Computed values

crystal  system  method  remark  hafnium-177 hyperfine interaction tensor eigenvalue closest to zero [MHz]  ¹⁷⁷Hf A-tensor eigenvalue of intermediate magnitude [MHz]  hafnium-177 hyperfine interaction tensor eigenvalue farthest from zero [MHz]
baddeleyite-type hafnium oxide  H–In complex (H_{i}–In_{Hf}), charge -1, spin 1/2, about C1 symmetry, nucleus: Hf with 7 O at 2.04 to 2.24 Å, 3.54 Å from the atom with the most spin  DFT-HSE06  hardly checked against measurements for such a metal; this charge is never the stable one; the orbital term is left out, and may be large; the isotropic part lacks core polarization  12.1  13.1  13.3